{"compound": "Ni21B6Sb2", "space_group": "Fm-3m, No. 225", "method": "r²SCAN", "electrons per atom (filled shells, Sb 5p)": 3.5, "band centre from the Fermi level (filled shells, Sb 5p) [eV]": -5.32}
{"compound": "TmMo6S8", "space_group": "R-3, No. 148", "method": "r²SCAN", "colour CIELAB (L*)": 74, "colour CIELAB (a*)": -1, "colour CIELAB (b*)": 7, "colour CIELAB (C*)": 7}
{"compound": "Ti4NbNi", "space_group": "P4/mmm, No. 123", "method": "r²SCAN", "permittivity at 633 nm (ε1)": -7.0, "permittivity at 633 nm (ε2)": 24}
{"compound": "PtAu2", "space_group": "P-3m1, No. 164", "method": "r²SCAN", "mean interband ε2 from 800 to 2500 nm": 30}
{"compound": "Hf4CO", "space_group": "I41md", "method": "r²SCAN", "electrons per atom (filled shells, Hf 5d)": 2.9, "band centre from the Fermi level (filled shells, Hf 5d) [eV]": -2.35, "electrons per atom (filled shells, C 2p)": 3.3, "band centre from the Fermi level (filled shells, C 2p) [eV]": -3.93, "electrons per atom (filled shells, O 2p)": 4.8, "band centre from the Fermi level (filled shells, O 2p) [eV]": -7.67}
{"compound": "SrCoO3", "space_group": "Pna21, No. 33", "method": "r2SCAN+U shifted to the HSE06 gap", "refractive index at 589 nm (along a)": 2.75, "refractive index at 589 nm (along b)": 2.37, "refractive index at 589 nm (along c)": 2.36}
{"compound": "BaNd2CoO5", "space_group": "Immm", "method": "r2SCAN+U", "nearest neighbours (Co–O) [Å]": 1.91, "nearest neighbours (Nd–O) [Å]": 2.36, "nearest neighbours (Ba–O) [Å]": 2.98}
{"compound": "Y2Zn3Si", "space_group": "Pmc21, No. 26", "method": "r²SCAN", "states at the Fermi level per eV per atom of its element (Y 4d)": 0.54, "states at the Fermi level per eV per atom of its element (Zn 3d)": 0.010, "states at the Fermi level per eV per atom of its element (Si 3p)": 0.11}